Formula & Space group & Case & Method & Remark & Result \\
\hline
TiCuSi2 & P4/nmm & - & BLYP & - & DOS near E$_{F}$ (about ±0.2 eV) 0.499 states/eV per atom \\
CaAlSb & I4/mmm & on the lattice of CaMgSb & MS-PBEl & - & DOS near E$_{F}$ (about ±0.2 eV) 0.519 states/eV per atom \\
Ag2 Rh1 Ti1 & I4/mmm & - & DFT-r2SCAN & - & DOS near E$_{F}$ (about ±0.2 eV) 0.415 states/eV per atom; mean Fermi velocity ⟨v$_{F}$⟩ 4.088 10⁵ m/s \\
Hf1 Se2 Te2 Ti1 & Pm & on the lattice of HfZrSe2Te2 & DFT-r2SCAN & - & DOS near E$_{F}$ (about ±0.2 eV) 0.254 states/eV per atom \\
Cd1 Mg1 Se2 & P4/mmm & - & WC & - & DOS near E$_{F}$ (about ±0.2 eV) 0.161 states/eV per atom; mean Fermi velocity ⟨v$_{F}$⟩ 3.153 10⁵ m/s \\
Ir5 Ru1 & P4/mmm & - & LDA (VWN) & - & DOS near E$_{F}$ (about ±0.2 eV) 0.944 states/eV per atom \\
As2 Os3 & P-3m1 & +4.5% shear strain between [0001] and [11-20] & WC & - & DOS near E$_{F}$ (about ±0.2 eV) 0.691 states/eV per atom \\
C4 Nb1 Si1 Ta2 & P3m1 & - & DFT-HSE06 & - & DOS near E$_{F}$ (about ±0.2 eV) 0.375 states/eV per atom; G$_{VRH}$ 85.66 GPa; Young's modulus E in the Hill approximation 227.5 GPa; elastic stiffness coefficient c$_{11}$ 355.0 GPa; elastic stiffness coefficient c$_{12}$ 139.2 GPa; elastic stiffness coefficient c$_{13}$ 151.0 GPa \\
MoNi & P4/mmm & on the lattice of MoIr & DFT-HSE06 & doubtful: the cells may be in different spin or electronic states, so their differences needn't come from the stated change & DOS near E$_{F}$ (about ±0.2 eV) 0.544 states/eV per atom \\
C3 Ti2 V1 & Immm & - & rMS-RPBEl & - & DOS near E$_{F}$ (about ±0.2 eV) 0.325 states/eV per atom \\
Cu1 Ni1 Si2 Ti1 & I-4m2 & - & BLYP & - & DOS near E$_{F}$ (about ±0.2 eV) 0.424 states/eV per atom \\
Mo4 Pd1 Si5 & P4/mmm & - & DFT (LDA) & - & DOS near E$_{F}$ (about ±0.2 eV) 0.784 states/eV per atom \\
Ta2VMo & Fm-3m & - & BLYP & - & DOS near E$_{F}$ (about ±0.2 eV) 1.384 states/eV per atom; mean Fermi velocity ⟨v$_{F}$⟩ 4.611 10⁵ m/s; G$_{VRH}$ 49.47 GPa; Young's modulus E in the Hill approximation 137.1 GPa; elastic stiffness coefficient c$_{11}$ 293.1 GPa; elastic stiffness coefficient c$_{12}$ 153.2 GPa \\
Fe1 Mn1 Nb4 Ta4 & Cmmm & +2.4% uniaxial strain along [010] & vdW-DF-cx & - & DOS near E$_{F}$ (about ±0.2 eV) 0.780 states/eV per atom \\
Mg3 Rh4 Ti1 & R-3m & - & rMS-RPBEl & - & DOS near E$_{F}$ (about ±0.2 eV) 0.409 states/eV per atom \\
Fe1 Nb2 V3 & R-3m & - & SCAN & - & DOS near E$_{F}$ (about ±0.2 eV) 0.846 states/eV per atom \\